DFT results

With PW91, we obtain for Fe₂CoPd [No. 187] (remark: doubtful: it includes the strain energy of another functional's geometry) an enthalpy of formation of 0.10 eV per atom.